Computed values

Formula; System; Functional; Remark; Result
the aqueous cleavage of the Si-N bond of SiCl(OH)2-NHSiH3 (a cluster model of nitride with leftover Cl) by OH⁻ with N(CH3)4⁺; 3 further explicit waters, etchant at 1 mol/L, its parts already together, associative path; ωB97M-V/C-PCM//B3LYP-D4; this method missed its lab check; "ΔG_RC relative to isolated reactants (T = 25 °C) -41.7 kJ/mol; G(TS1) − G(separated reactants) for Si–O bond formation with H transfer at 25 °C 19.7 kJ/mol; G_rel of the 1st intermediate (adduct, T = 25 °C, referenced to separated reactants) -45.4 kJ/mol; ΔG‡(TS2, H transfer) measured from the separated reactants at 25 °C 29.4 kJ/mol; relative Gibbs energy of the adduct INT2 (25 °C, separated reactants as zero) -0.6 kJ/mol; ΔG(TS3, Si–N cleavage) vs. separated reactants at 25 °C 0.8 kJ/mol"
formation of [Hf(C2H3O2)2(H2O)4]²⁺ from [Hf(C2H3O2)(OH)(H2O)4]²⁺ and C2H4O2 in aqueous solution with release of H2O; ligand, in any protonation state: acetate; ωB97M-V/SMD//B3LYP-D4 with no outer waters; not checked against measurements, and ωB97M-V/SMD's mean absolute error on binding constants is 9.3 log units; "log K at 25 °C 1.9; Δ_rG⦵(25 °C) -11.0 kJ/mol"
a single In adatom at an A step (with a square microfacet) of Au(111); -; r²SCAN+rVV10; -; energy change on moving from the terrace to the foot of the step -0.561 eV
hydroxylated wurtzite ZnO(0001), with 5.6 bridging OH per nm²; "surface Zn atom (bonded to 4 O; 1.3 Å below the adsorbate-free surface's top heavy atom; one of 2 alike) beside the adsorbed product of the step O-H* + Ti(OiPr)4 → O-Ti(OiPr)3* + iPrOH, coverage 0.92 per nm²"; r²SCAN ΔSCF on r²SCAN+rVV10 geometries; "its lab check passed, but had no case like this; the slab has an unscreened polarization field; the slab's own field lowers the top's lines by roughly 0.2 eV against the substrate's; the product may have lower forms"; "XPS chemical shift of Zn 2p3/2 from the substrate component 0.57 eV; Zn 2p3/2 XPS shift due to initial-state effects, measured from the substrate's own peak 0.41 eV"